| compound | symmetry | theory | formation energy from the elements [eV/atom] |
|---|---|---|---|
| NaCuAs | P4/nmm | DFT-PBE | -0.27 |
| H2 Li1 Pd2 | Immm, orthorhombic | DFT-r2SCAN | -0.25 |
| Cd1 I4 Po2 Sb2 | P3m1, trigonal | HSE06+D3 | -0.35 |
| K1 La1 Nb4 O12 | Pccm, orthorhombic | DFT-r2SCAN | -3.03 |
| ThO(CO3) | Pmm2 | r2SCAN+rVV10 | -2.77 |
| Bi2 Ca1 O4 | I4/mmm, tetragonal | DFT-r2SCAN | -1.82 |
| MgCuAl | Imma | DFT-r2SCAN | -0.20 |
| In1 S2 Ta1 | P-6m2, hexagonal | DFT-r2SCAN | -1.01 |
| Ba1 Hf2 N3 | I4/mmm, tetragonal | DFT-PBEsol | -1.48 |
| Br5 In1 Sn2 | I4/mcm, tetragonal | DFT-r2SCAN | -0.81 |
| KPbCoO4 | P2/c | r2SCAN+rVV10 | -1.34 |
| In2 Mg1 Te4 | Pmn2<sub>1</sub>, orthorhombic | r2SCAN+rVV10 | -0.60 |
| wurtz-stannite Li<sub>2</sub>CdSnS<sub>4</sub> | - | r2SCAN+rVV10 | -1.01 |
| Bi2 Te1 Th3 | P4/mmm, tetragonal | r2SCAN+rVV10 | -0.89 |
| Ge1 Hf1 S1 | P4/nmm, tetragonal | DFT-r2SCAN | -1.18 |
| ScFeCoSn | F-43m | DFT-r2SCAN | -0.17 |